Simulation summary

Crystal	Space group	System	Method	Result
WPt$_5$(10$\bar{1}$0)	#155	6.9 Å thick film	r2SCAN	DOS near E$_F$ (about ±0.2 eV) 0.779 states/eV per atom
V$_2$WSi$_6$(001)	#21	12.7 Å thick film	r2SCAN	DOS near E$_F$ (about ±0.2 eV) 0.480 states/eV per atom; spin polarisation of the electronic states near the Fermi level -12.84 %; maximum spin magnetic moment on a single atom 1.375 μB
TiV$_2$Mn	#71	-	WC	DOS near E$_F$ (about ±0.2 eV) 1.033 states/eV per atom; average Fermi velocity 3.063 10⁵ m/s
CaY$_4$Pt$_5$	-	thin film exposing the (101) face, ~10 Å thick ({510} of the parent cubic lattice)	BLYP	DOS near E$_F$ (about ±0.2 eV) 0.544 states/eV per atom